Computed values

According to mBEEF, KRb3Al4As4O2 in P1, #1 (remark: doubtful: it includes the strain energy of another functional's geometry) has an E_mix (ref. Rb2Al2As2O and K2Al2As2O, both C2/m) of 1.860 meV/atom.